DFT results

complex of one oxygen vacancy and 2 fluorine atoms near the interface of amorphous Al2O3 with the β-Ga2O3(-201) substrate, β-Ga2O3, 1.1 Å from interface 1 by r²SCAN (remark: one site in one model; not checked against measurements) -> binding energy (positive if bound) relative to 2 separate atoms of interstitial F 4.5 Å into the β-Ga2O3 (Fermi level at mid-gap of β-Ga2O3) 5.54 eV, binding energy (positive if bound) relative to 2 separate atoms of interstitial F 4.5 Å into the β-Ga2O3 (Fermi level at the CBM of β-Ga2O3) 2.52 eV